DFT results

| Compound | System | Method | Remark | Result |
|---|---|---|---|---|
| amorphous InGaZnO4 (cooled at 270 K/ps) | Ga atom (with a share of the trapped electrons; neighbours O at 1.83, 1.84 and 1.91 Å; nearest metal Ga at 2.45 Å; 1.44 Å from the defect) at an O vacancy (charge 0; the missing O was bonded to 1 In and 2 Ga; nearest metals Ga at 1.4 Å, Ga at 1.5 Å, In at 2.3 Å, In at 3.3 Å and In at 3.7 Å) | LAK on r2SCAN geometries | such values missed their lab check; a learned potential made the glass; includes a lasting rearrangement of the glass; the sign means little, as η is near 1 | ⁷¹Ga quadrupolar coupling constant C_Q 18.1 MHz; quadrupole asymmetry parameter η 0.93 |
| a-Ga2O3 | Ga atom (bonded to 4 O; to 5 O without the defect; 2.97 Å from the defect) at an O vacancy (charge +2; the missing O was bonded to 3 Ga; nearest metals Ga at 2.0 Å, Ga at 2.1 Å, Ga at 2.7 Å, Ga at 3.0 Å and Ga at 3.0 Å) | LAK on r2SCAN geometries | such values missed their lab check; a learned potential made the glass | ⁷¹Ga quadrupolar coupling constant C_Q 18.4 MHz |